DFT results

* L12 TaRh3 [Pm-3m], (111) surface plane, film thickness 13.3 Å: DFT (PBEsol) surface energy γ 2.76 J/m2
* CsHgBrI2 [P2_1/m], (010) surface plane, film thickness 10.1 Å: r2SCAN+SOC (remark: doubtful: it includes the strain energy of another functional's geometry) surface energy γ 0.07 J/m2